Computed values

With r²SCAN, we obtain for Ti₅Ta₂Rh (Fmm2, orthorhombic) an absorption of a small sphere in water (400 to 700 nm) of 14 μm²/μm³ and an absorption of a small sphere in water (700 to 1350 nm) of 4.1 μm²/μm³.
With r²SCAN, we obtain for Y₃ZrNi₈ (R3m, rhombohedral) an absorption of a small sphere in water (400 to 700 nm) of 14 μm²/μm³ and an absorption of a small sphere in water (700 to 1350 nm) of 3.6 μm²/μm³.
With r²SCAN, we obtain for Y₂Pt₃ZnAl₄ (P4̄m2, tetragonal) an absorption of a small sphere in water (400 to 700 nm) of 28 μm²/μm³ and an absorption of a small sphere in water (700 to 1350 nm) of 4.6 μm²/μm³.
With r²SCAN, we obtain for Au₂PdAl (Cmcm, orthorhombic) an absorption of a small sphere in water (400 to 700 nm) of 21 μm²/μm³ and an absorption of a small sphere in water (700 to 1350 nm) of 4.5 μm²/μm³.
With r²SCAN, we obtain for Sr₂AuIn₇ (P4mm, tetragonal) an absorption of a small sphere in water (400 to 700 nm) of 12 μm²/μm³ and an absorption of a small sphere in water (700 to 1350 nm) of 4.5 μm²/μm³.
With r²SCAN+rVV10, we obtain for Ca₃Ni (Cmcm, orthorhombic) an absorption of a small sphere in water (400 to 700 nm) of 38 μm²/μm³ and an absorption of a small sphere in water (700 to 1350 nm) of 6.8 μm²/μm³.
With r²SCAN, we obtain for Ni2CoTe2 (Ibam) an absorption of a small sphere in water (400 to 700 nm) of 19 μm²/μm³ and an absorption of a small sphere in water (700 to 1350 nm) of 4.7 μm²/μm³.
With r²SCAN, we obtain for AgZn₆Al₂ (C2/m, monoclinic) an absorption of a small sphere in water (400 to 700 nm) of 8.4 μm²/μm³ and an absorption of a small sphere in water (700 to 1350 nm) of 4.3 μm²/μm³.